With PBEsol (partly with r²SCAN force constants) + T-matrix and Boltzmann transport, we obtain for tantalum replacing silicon (Ta_Si) in 4H-silicon carbide (4H structure, k site of the Si sublattice, defect charge +1, 1e20 defects per cm³, phonon-carrier scattering excluded, isotropic average) (remark: the same calculation in r2SCAN missed its lab check on dopants that give free carriers; the defect's scattering is probably a little low; from a small supercell, whose images affect the defect strongly) a κ_L reduction at 300 K of 71 % and an excess thermal resistivity at 300 K of 5.7 m K/kW.